First-principles data

1. α-quartz SiO2 [P3221], C on O's site next to C on Si's site, charge -1, spin 1/2, about C1 symmetry, nucleus: O with 1 C at 1.41 Å and 1 Si at 1.62 Å, 2.45 Å from the atom with the most spin: HSE06 (remark: this charge is never the stable one) Fermi contact hyperfine coupling a_iso of ¹⁷O -23.6 MHz, electron–nuclear dipolar coupling constant T for ¹⁷O (A∥ = A_iso + 2T) -3.97 MHz, ¹⁷O NQCC -9.93 MHz, EFG asymmetry parameter η 0.21, atomic spin population (Voronoi partitioning) 0.025 electrons, local s-channel spin population (PAW-sphere projection) 0.003 electrons